Ga4Sb4P5As3 (Pmm2, #25), in the unit cell of Ga4Al4P5As3 / HSE06 / theoretical bandgap: 0.00 eV
AlBNP (C2/m, #12), pressurized to 5 GPa / revM06 / theoretical bandgap: 3.54 eV
MgAl2P2 (P63/mmc, #194), in the unit cell of MgIn2P2 / HSE06 / theoretical bandgap: 0.21 eV
BeO (beryllia) (P42/mnm, #136), -3% [100] uniaxial strain / GLLB-SC / theoretical bandgap: 11.07 eV; vs expt.: unstrained BeO (P63mc): band gap 10.4 eV
K4AuCuAsP (Cm, #8), pressurized to 2 GPa / PBEsol / theoretical bandgap: 0.99 eV
ZrMnGe (P-62m, #189), in the unit cell of TaMnGe / r²SCAN / theoretical bandgap: 0.00 eV
S8O (cyclooctasulfur monoxide) (Pca21, #29), pressurized to 8 GPa / DD-r²SCANH / theoretical bandgap: 2.76 eV
CuInF4 (P-43m, #215), pressurized to 4 GPa / HSE06 / theoretical bandgap: 0.63 eV
SnTiF6 (Fm-3m, #225) / optB86b-vdW / theoretical bandgap: 2.41 eV
C8Br8O2Te2 (P-1) / HSE06+D3 / theoretical bandgap: 1.57 eV
Ir8Ni (I4/mmm), +1.5% uniaxial strain along [100], other dimensions held / PBEsol / theoretical bandgap: 0.00 eV
C4H5NO4S (P-1, #2), under biaxial strain of +2% in the (100) plane, other dimensions fixed / HSE06+D3(BJ) / theoretical bandgap: 4.92 eV
W3Si2 (P4/mbm, #127) / r²SCAN-L / theoretical bandgap: 0.00 eV
Br (bromine) (Cmce, #64) / GW (G₀W₀@HSE06) / theoretical bandgap: 3.62 eV
SnMo3S2Se6 (P-6m2, #187) / rev-vdW-DF2 / theoretical bandgap: 0.00 eV
Sn5S3Se6Te (P3m1, #156) / HSE06 / theoretical bandgap: 0.00 eV
Cd4Sn2S3Te3 (P3m1) / HSEsol / theoretical bandgap: 0.00 eV
ReSnTeS2Se (Cm, #8), -3% biaxial strain parallel to (010) / HISS / theoretical bandgap: 0.00 eV
PbCdSn2S4 (Imma, #74), in the unit cell of PbCdSn2Se4 / HSE06 / theoretical bandgap: 0.38 eV
C6H8N3O5Re (P-1, #2), pressurized to 6 GPa / DD-r²SCANH / theoretical bandgap: 5.16 eV
InSnSb (F-43m, #216) / HSE06 / theoretical bandgap: 0.00 eV
Ag2SnTe3 (Cmc21, #36) / LMBJ / theoretical bandgap: 0.41 eV; vs expt.: Ag2SnTe3 (phase not stated): band gap 0.08 eV (electrical)
ZrTi2Pt3Si3 (P3m1, #156), +1% biaxial strain parallel to (0001) / GLLB-SC / theoretical bandgap: 1.55 eV
La4ScSbSe2 (P2/m) / HISS / theoretical bandgap: 0.00 eV